First-principles data

When an ultrathin sheet of InGaSeTe (two layers, parallel, Se over Te) is calculated with HSE06@PBE (remark: doubtful), the electron affinity is 4.24 eV.
We ran DFT (LDA) on a sheet of SnS2 (remark: doubtful: it includes the strain energy of another functional's geometry) and found that its formation energy is -0.46 eV/atom.
We ran PBE+D3(BJ) on trigonal NbMoSe₂S₂ in P3m1 (4 + 4 superlattice) and found that its density is 5.945 g/cm³, its mean distance to the nearest neighbour is 2.497 Å, its lattice constant a is 3.282 Å, its lattice constant c is 24.61 Å, its mean distance from S to its 3 nearest neighbours is 2.446 Å and its mean distance from Se to its 3 nearest neighbours is 2.549 Å.
We ran r²SCAN+rVV10 on hexagonal WMoSe₂S₂ in P6̄m2 (2 + 2 superlattice) and found that its hole mass (harmonic mean over directions) is 0.778 m_e.
We ran DFT-r2SCAN on a sheet of VS2 (two layers, turned 180°, S over V) and found that its density of states within about 0.2 eV of the Fermi level is 0.114 states/eV per atom, its spin polarisation near the Fermi level is -46.68 % and its largest spin moment on one atom is 0.950 μB.
We ran DFT-PBE on monoclinic Nb₄AsP₃ in Cm and found that its volume is 16.4 Å³/atom.
When MgVAsP in P-3m1 (4 + 4 superlattice) is calculated with DFT-r2SCAN, the density of states within about 0.4 eV of the Fermi level is 0.277 states/eV per atom, the spin polarisation near the Fermi level is -2.99 % and the largest spin moment on one atom is 1.090 μB.
When an ultrathin sheet of MoTe₂ (two layers, parallel, Te over Te) is calculated with HSE06@PBE, the calculated band gap is 1.49 eV.